MnCa2Br6, 2D slab / HSE06 hybrid DFT / E_vac − E_VBM: 7.68 eV